Calculated properties

underdense amorphous InGaZnO4 of density 4.75 g/cm³, O atom (neighbours In at 2.14 Å (which has 5 O), Zn at 2.16 Å (4 O), In at 2.23 Å (5 O), In at 2.28 Å (5 O); 2.33 Å from the defect) at interstitial H (charge 0; as H on metal; nearest metals Zn at 1.7 Å, In at 2.6 Å, In at 2.8 Å, In at 3.0 Å and Ga at 3.2 Å) by r²SCAN (remark: a learned potential made the glass; the structure isn't a minimum in HSE06; this form is never the stable one in HSE06) => A_iso(¹⁷O) -28.4 MHz, smallest-magnitude principal component of the oxygen-17 hyperfine interaction -13.7 MHz, principal ¹⁷O HFCC (middle in magnitude) -14.0 MHz, ¹⁷O HFC tensor principal value of greatest magnitude -57.5 MHz